Calculated properties

Q: What does HSE06 with spin-orbit coupling give for Sr3Pb5TeBr14 in #8?
A: The HSE06 Rashba coefficient αR at the VBM is 1.04 eV Å, the HSE06 overall share of conduction-band-edge spins along a single axis is 64 %, the difference between the minimum direct gap and the fundamental gap (HSE06+SOC) is 0.04 eV, the overall single-axis fraction of the VBM spin texture (HSE06) is 94 % and the valley splitting energy at the top of the valence band with the HSE06 hybrid functional is 0.000 meV.

Task: estimate the HSE06 with spin-orbit coupling result for InSeCl in Cm.
Answer: HSE06 Rashba coefficient αR at the VBM 0.60 eV Å, HSE06 overall share of conduction-band-edge spins along a single axis 56 %, difference between the minimum direct gap and the fundamental gap (HSE06+SOC) 0.25 eV, overall single-axis fraction of the VBM spin texture (HSE06) 99 % and valley splitting energy at the top of the valence band with the HSE06 hybrid functional 0.000 meV

Task: estimate the HSE06 with spin-orbit coupling result for bromine trifluoride (BrF3) in #36.
Answer: HSE06 Rashba coefficient αR at the VBM 0.07 eV Å, HSE06 overall share of conduction-band-edge spins along a single axis 87 %, difference between the minimum direct gap and the fundamental gap (HSE06+SOC) 0.25 eV, overall single-axis fraction of the VBM spin texture (HSE06) 100 % and valley splitting energy at the top of the valence band with the HSE06 hybrid functional 0.000 meV

Q: What does HSE06 with spin-orbit coupling give for beta-silver tetraiodomercurate?
A: The HSE06 Rashba coefficient αR at the VBM is 0.06 eV Å, the HSE06 overall share of conduction-band-edge spins along a single axis is 50 %, the difference between the minimum direct gap and the fundamental gap (HSE06+SOC) is 0.00 eV and the valley splitting energy at the top of the valence band with the HSE06 hybrid functional is 0.000 meV.

Q: What does HSE06 with spin-orbit coupling give for Zn3PIBr2 in #6?
A: The HSE06 Rashba coefficient αR at the VBM is 0.14 eV Å, the HSE06 overall share of conduction-band-edge spins along a single axis is 53 %, the difference between the minimum direct gap and the fundamental gap (HSE06+SOC) is 0.00 eV, the overall single-axis fraction of the VBM spin texture (HSE06) is 99 % and the valley splitting energy at the top of the valence band with the HSE06 hybrid functional is 0.000 meV.

Task: estimate the HSE06 with spin-orbit coupling result for AlHTe2 in #6.
Answer: HSE06 Rashba coefficient αR at the VBM 0.42 eV Å, HSE06 overall share of conduction-band-edge spins along a single axis 100 %, difference between the minimum direct gap and the fundamental gap (HSE06+SOC) 0.05 eV, overall single-axis fraction of the VBM spin texture (HSE06) 74 % and valley splitting energy at the top of the valence band with the HSE06 hybrid functional 0.000 meV

Task: estimate the HSE06 with spin-orbit coupling result for HTeO2F in #19.
Answer: HSE06 Rashba coefficient αR at the VBM 0.06 eV Å, HSE06 overall share of conduction-band-edge spins along a single axis 100 %, difference between the minimum direct gap and the fundamental gap (HSE06+SOC) 0.08 eV, overall single-axis fraction of the VBM spin texture (HSE06) 57 % and valley splitting energy at the top of the valence band with the HSE06 hybrid functional 0.000 meV

Q: What does HSE06 with spin-orbit coupling give for BaGaSnH in #156?
A: The HSE06 Rashba coefficient αR at the VBM is 0.01 eV Å, the HSE06 overall share of conduction-band-edge spins along a single axis is 50 %, the difference between the minimum direct gap and the fundamental gap (HSE06+SOC) is 0.00 eV and the valley splitting energy at the top of the valence band with the HSE06 hybrid functional is 0.000 meV.

Q: What does HSE06 with spin-orbit coupling give for Rb3Pb3BiO6 in R3?
A: The HSE06 Rashba coefficient αR at the VBM is 0.16 eV Å, the HSE06 overall share of conduction-band-edge spins along a single axis is 50 %, the difference between the minimum direct gap and the fundamental gap (HSE06+SOC) is 0.00 eV, the overall single-axis fraction of the VBM spin texture (HSE06) is 43 % and the valley splitting energy at the top of the valence band with the HSE06 hybrid functional is 0.000 meV.

Task: estimate the HSE06 with spin-orbit coupling result for Cd2IBr3 in Pm.
Answer: HSE06 Rashba coefficient αR at the VBM 0.50 eV Å, HSE06 overall share of conduction-band-edge spins along a single axis 53 %, difference between the minimum direct gap and the fundamental gap (HSE06+SOC) 0.00 eV, overall single-axis fraction of the VBM spin texture (HSE06) 87 % and valley splitting energy at the top of the valence band with the HSE06 hybrid functional 0.000 meV